Computed values

- CaAl2HfO6 in Imm2, orthorhombic: PBE longest distance from Ca to its first shell of neighbours 2.398 Å
- CaCo2CO in Fmmm, orthorhombic, P = 2 GPa: PBE longest distance from Ca to its first shell of neighbours 3.034 Å, change in volume -3.461 %